{"formula": "amorphous indium gallium zinc oxide with an atomic ratio of In:Ga:Zn = 3:2:1", "case": "O atom (bonded to 2 In and 2 Ga; 3.23 Å from the defect) at an O vacancy with one H 2.9 Å away (charge -1; as H on metal; the missing O was bonded to 1 In, 1 Ga and 2 Zn; the metals nearest to the vacant site are Ga at 1.7 Å, In at 1.9 Å, Zn at 2.2 Å, Zn at 2.3 Å and In at 3.6 Å)", "xc": "HSE06 on r2SCAN geometries", "remark": "such values missed their lab check; a learned potential made the glass; it may ionize in a larger cell; metals trap two of the electrons, and in HSE06 such forms are almost never as stable as charge +1", "quadrupole coupling C_Q of ¹⁷O [MHz]": 2.96}